Computed values

Task: estimate the DFT-r2SCAN result for the (010) surface of MoWZrN₂ (space group Cc) (10.4 Å slab).
Answer: density of states N(E) averaged over approximately EF ± 0.2 eV 0.426 states/eV per atom

Q: What does BEEF-vdW give for the (10-10) surface of ZnAgHf (space group P-62m) (6.7 Å slab)?
A: The density of states N(E) averaged over approximately EF ± 0.2 eV is 0.815 states/eV per atom.

Q: What does DFT (LDA) give for the (100) surface of V3C (space group Pmmn) (4.1 Å film)?
A: The density of states N(E) averaged over approximately EF ± 0.2 eV is 1.223 states/eV per atom.

Task: estimate the HSE12 result for a film, in (001) orientation, of Nb₂Ta (around 10 angstroms thick, outermost niobium swapped out for nickel).
Answer: density of states N(E) averaged over approximately EF ± 0.2 eV 0.836 states/eV per atom

Q: What does DFT-HSE06 give for the (110) surface of Ta2NbMo3 (space group P4/mmm) (9.0 Å film)?
A: The density of states N(E) averaged over approximately EF ± 0.2 eV is 0.661 states/eV per atom.

Q: What does rev-vdW-DF2 give for the (100) surface of MgHfZn (space group P4/nmm) (4.8 Å film)?
A: The density of states N(E) averaged over approximately EF ± 0.2 eV is 0.380 states/eV per atom.

Task: estimate the r2SCAN+rVV10 result for the (110) surface of WCr5 (space group C2/m) (11.0 Å film).
Answer: density of states N(E) averaged over approximately EF ± 0.2 eV 0.880 states/eV per atom

Task: estimate the r2SCAN+SOC result for the (10-10) surface of TiPdSi (space group P-62m) (9.2 Å film).
Answer: density of states N(E) averaged over approximately EF ± 0.2 eV 0.806 states/eV per atom